Calculated properties

According to r2SCAN+rVV10, one Ne atom in amorphous hydrogenated silicon nitride (SiN:H) with 20 atomic percent hydrogen (simulation cell Si$_{44}$N$_{62}$H$_{26}$) (at one cell's bottleneck, in a ring of 6 Si and 6 N atoms, centred 1.66 Å from the nearest atom of the undisturbed glass, closest contact Ne to H 1.96 Å, at the transition state) (remark: the glass is a bond-switching model) has a Bader effective charge of neon of -0.06 e, a largest atomic displacement u$_{max}$ (glass atoms only) of 0.64 Å and a deformation energy of the glass of 0.67 eV.
At the r2SCAN+rVV10 level, one Ne atom in glassy HfO$_2$ (at one cell's bottleneck, centred 1.56 Å from the nearest atom of the undisturbed glass, closest contact Ne to O 2.21 Å, at the transition state) (remark: a learned potential made the glass; bonds of the glass change; the gas only turns or shifts at the saddle) shows a Bader effective charge of neon of -0.05 e, a largest atomic displacement u$_{max}$ (glass atoms only) of 0.87 Å and a deformation energy of the glass of 1.25 eV.
According to r2SCAN+rVV10, one Ne atom in standard-density a-SiO$_2$ network prepared by the bond-switch technique (at one cell's lowest site, centred 3.11 Å from the nearest atom of the undisturbed glass, closest contact Ne to O 3.11 Å, at rest) (remark: the glass is a bond-switching model) has a Bader effective charge of neon of -0.01 e, a largest atomic displacement u$_{max}$ (glass atoms only) of 0.01 Å and a deformation energy of the glass of 0.00 eV.
At the r2SCAN+rVV10 level, one Ne atom in glassy Al$_2$O$_3$ (at one cell's bottleneck, in a ring of 5 Al and 5 O atoms, centred 1.81 Å from the nearest atom of the undisturbed glass, closest contact Ne to O 2.13 Å, at the transition state) (remark: a learned potential made the glass; bonds of the glass change) shows a Bader effective charge of neon of -0.08 e, a largest atomic displacement u$_{max}$ (glass atoms only) of 0.43 Å and a deformation energy of the glass of 0.76 eV.
At the r2SCAN+rVV10 level, one Ne atom in glassy AlN (at one cell's lowest site, centred 2.05 Å from the nearest atom of the undisturbed glass, closest contact Ne to N 2.55 Å, at rest) (remark: a learned potential made the glass; bonds of the glass change) shows a Bader effective charge of neon of -0.08 e, a largest atomic displacement u$_{max}$ (glass atoms only) of 0.59 Å and a deformation energy of the glass of 0.11 eV.
At the r2SCAN+rVV10 level, one Ne atom in organosilicate glass (SiCOH) with 25% of its bridges as Si-CH$_2$-Si (Si$_{32}$C$_{16}$O$_{48}$H$_{32}$ model) (at one cell's lowest site, centred 2.56 Å from the nearest atom of the undisturbed glass, closest contact Ne to H 2.60 Å, at rest) (remark: the glass is a bond-switching model) shows a Bader effective charge of neon of -0.02 e, a largest atomic displacement u$_{max}$ (glass atoms only) of 0.06 Å and a deformation energy of the glass of 0.00 eV.
According to r2SCAN+rVV10, one Ne atom in hydrogenated amorphous silicon carbonitride (a-SiCN:H, 39 at.% H, Si$_{36}$N$_{22}$C$_{28}$H$_{54}$ cell) (at one cell's bottleneck, in a ring of 12 Si, 5 C and 7 N atoms, centred 1.75 Å from the nearest atom of the undisturbed glass, closest contact Ne to H 2.01 Å, at the transition state) (remark: the glass is a bond-switching model) has a Bader effective charge of neon of -0.04 e, a largest atomic displacement u$_{max}$ (glass atoms only) of 0.26 Å and a deformation energy of the glass of 0.21 eV.
At the r2SCAN+rVV10 level, one Ne atom in amorphous SiOCN (hydrogen content 11 at.%, cell composition Si$_{40}$O$_{40}$N$_{18}$C$_{10}$H$_{14}$) (at one cell's lowest site, centred 2.65 Å from the nearest atom of the undisturbed glass, closest contact Ne to H 2.65 Å, at rest) (remark: the glass is a bond-switching model) shows a Bader effective charge of neon of -0.01 e, a largest atomic displacement u$_{max}$ (glass atoms only) of 0.01 Å and a deformation energy of the glass of 0.00 eV.
At the r2SCAN+rVV10 level, one Ne atom in a-Si:H (10% H, H$_{12}$Si$_{108}$ cell) (at one cell's bottleneck, in a ring of 11 Si atoms, centred 1.47 Å from the nearest atom of the undisturbed glass, closest contact Ne to H 2.11 Å, at the transition state) (remark: a learned potential made the glass; the top is approximate, as no saddle converged) shows a Bader effective charge of neon of -0.09 e, a largest atomic displacement u$_{max}$ (glass atoms only) of 0.67 Å and a deformation energy of the glass of 0.47 eV.
At the r2SCAN+rVV10 level, one Ne atom in porous OSG (SiCOH) with CH3/Si = 2/3 (Si$_{27}$C$_{18}$O$_{45}$H$_{54}$ cell) (at one cell's lowest site, centred 2.69 Å from the nearest atom of the undisturbed glass, closest contact Ne to H 2.75 Å, at rest) (remark: the glass is a bond-switching model) shows a Bader effective charge of neon of -0.01 e, a largest atomic displacement u$_{max}$ (glass atoms only) of 1.80 Å and a deformation energy of the glass of 0.00 eV.
At the r2SCAN+rVV10 level, one Ne atom in Si$_{30}$C$_{10}$O$_{55}$H$_{30}$ supercell representing OSG (SiCOH) with 1 terminal methyl per 3 Si (at one cell's lowest site, centred 2.57 Å from the nearest atom of the undisturbed glass, closest contact Ne to H 2.65 Å, at rest) (remark: the glass is a bond-switching model) shows a Bader effective charge of neon of -0.02 e, a largest atomic displacement u$_{max}$ (glass atoms only) of 0.09 Å and a deformation energy of the glass of 0.00 eV.
According to r2SCAN+rVV10, one Ne atom in a-SiC:H with 42 at.% H (modeled as Si$_{40}$C$_{44}$H$_{60}$) (at one cell's lowest site, centred 2.13 Å from the nearest atom of the undisturbed glass, closest contact Ne to H 2.15 Å, at rest) (remark: the glass is a bond-switching model) has a Bader effective charge of neon of -0.03 e, a largest atomic displacement u$_{max}$ (glass atoms only) of 0.10 Å and a deformation energy of the glass of 0.01 eV.
According to r2SCAN+rVV10, one Ne atom in glassy HfSiO$_4$ (at one cell's lowest site, centred 3.04 Å from the nearest atom of the undisturbed glass, closest contact Ne to O 3.05 Å, at rest) (remark: a learned potential made the glass) has a Bader effective charge of neon of -0.02 e, a largest atomic displacement u$_{max}$ (glass atoms only) of 0.02 Å and a deformation energy of the glass of 0.00 eV.
At the r2SCAN+rVV10 level, one Ne atom in sp²-hybridized amorphous BN (at one cell's bottleneck, in a ring of 9 B and 9 N atoms, centred 2.17 Å from the nearest atom of the undisturbed glass, closest contact Ne to N 2.36 Å, at the transition state) (remark: the glass is a bond-switching model) shows a Bader effective charge of neon of -0.04 e, a largest atomic displacement u$_{max}$ (glass atoms only) of 0.21 Å and a deformation energy of the glass of 0.16 eV.
At the r2SCAN+rVV10 level, one Ne atom in glassy Si$_4$O$_5$N$_2$ (at one cell's bottleneck, in a ring of 6 Si, 1 N and 5 O atoms, centred 2.07 Å from the nearest atom of the undisturbed glass, closest contact Ne to O 2.35 Å, at the transition state) (remark: a learned potential made the glass) shows a Bader effective charge of neon of -0.04 e, a largest atomic displacement u$_{max}$ (glass atoms only) of 0.31 Å and a deformation energy of the glass of 0.21 eV.
According to r2SCAN+rVV10, one Ne atom in PSG with a cation fraction P/(P + Si) of 1/9 (model Si$_{32}$P$_4$O$_{74}$) (at one cell's bottleneck, in a ring of 9 Si, 1 P and 10 O atoms, centred 2.21 Å from the nearest atom of the undisturbed glass, closest contact Ne to O 2.49 Å, at the transition state) (remark: the glass is a bond-switching model) has a Bader effective charge of neon of -0.03 e, a largest atomic displacement u$_{max}$ (glass atoms only) of 0.29 Å and a deformation energy of the glass of 0.10 eV.